{"compound": "freestanding rutile-type TiO2 (P42/mnm) nanosheet with (110) faces and a thickness of 6 cation layers", "system": "2×1 cell, bare, 1 Ba on Ti sites and 1 O vacancy per 38 Å² cell, dopants in the middle layers", "method": "one-shot HSE06 on r2SCAN+rVV10 orbitals and geometries", "remark": "not checked against measurements; the k-mesh can miss a band edge", "ionization potential (IP) at the face with the higher vacuum level [eV]": 8.46, "ionization energy of the surface with the lower vacuum level [eV]": 7.80}
{"compound": "aqueous cleavage of the Si-Sb bond of Si(OH)3-SbH2 (a cluster model of antimony-doped silicon) by HF", "system": "plus 3 explicit H2O, etchant conc. 1 M, proceeding associatively on a path other than the lowest found", "method": "r2SCAN-D4/SMD//B3LYP-D4", "remark": "this method missed its lab check", "ΔG‡(25 °C, largest rise from reactants or any earlier minimum) [kJ/mol]": 46.5}
{"compound": "amorphous In-Ga-O with In:Ga = 2:1", "system": "Ga atom (bonded to 5 O; 3.35 Å from the defect) at interstitial H (charge -1; as H on metal; nearest metals In at 1.8 Å, In at 2.0 Å, Ga at 2.4 Å, Ga at 3.3 Å and Ga at 3.6 Å)", "method": "r²SCAN", "remark": "not checked against measurements; a learned potential made the glass; usually not the lowest form at this charge; without the cell's charged background, about 0.2 eV higher per unit of positive charge; with the core hole its sign may differ", "initial-state gallium 1s core-electron binding energy minus its mean value in the film without defects [eV]": -0.15, "initial-state Ga 1s core-level shift (CLS) from the same atom's binding energy in the pristine structure [eV]": -0.07}
{"compound": "β-gallia", "space_group": "C2/m, No. 12", "system": "sulfur substituting for oxygen (S(O)), O site with Ga coordination number 3 and average bond distance 1.91 Å, supercell moment 0 μB for charge +4, 1 μB for charge +3, metastable atomic arrangement for charge +4", "method": "HSE06", "remark": "it has rearranged away from the named sites; the same atoms are lower as another defect; a lower electronic state was found; one charge is never the lowest (negative U); one vibration describes it poorly; from an extrapolated curve; such values missed their lab check", "Huang–Rhys factor in charge state +3, starting from the geometry of charge state +4": 81}